At the r²SCAN+rVV10 level, a neutral Zn vacancy defect in ZnB2CrO6 in R-3, #148 (simulation box of 40 atoms) shows an electronic density of states near the Fermi level (within about 0.4 eV) of 0.188 states/eV per atom, a spin polarization near E_F of 99.75 %, a net spin magnetisation per cell of 6 μB and a largest atomic spin magnetic moment of 1.966 μB.
At the HSE06 hybrid DFT level, Sc4SiSe3 in I4/mmm, #139 shows an electronic density of states near the Fermi level (within about 0.4 eV) of 0.318 states/eV per atom.